crystal; system; theory; remark; initial-state O 1s binding-energy shift (relative to its element's mean in the defect-free film) [eV]; initial-state O 1s binding-energy shift (relative to the same atom without the defect) [eV]
a-InGaZnO₄ model prepared by cooling at 270 K/ps; "O atom (bonded to 2 In and 1 Ga; 3.13 Å from the defect) at an O vacancy (charge 0; the missing O was bonded to 2 In and 1 Ga; nearest metals Ga at 1.7 Å, In at 2.0 Å, In at 2.5 Å, Zn at 2.9 Å and In at 3.0 Å)"; DFT-r2SCAN; "not checked against measurements; a learned potential made the glass; with the core hole its sign may differ"; 0.07; -0.08
a-InGaZnO (In:Ga:Zn = 2:1:1); "O atom (bonded to 1 In, 1 Ga and 2 Zn; 2.80 Å from the defect) at an O vacancy holding one H (charge -1; as H on metal; the missing O was bonded to 2 In and 1 Ga; nearest metals In at 1.9 Å, Ga at 2.1 Å, In at 2.3 Å, Zn at 2.7 Å and Zn at 3.2 Å)"; DFT-r2SCAN; "not checked against measurements; a learned potential made the glass; it may ionize in a larger cell; metals trap two of the electrons, and in HSE06 such forms are almost never as stable as charge +1; without the cell's charged background, about 0.2 eV higher per unit of positive charge; with the core hole its sign may differ"; 0.48; -0.08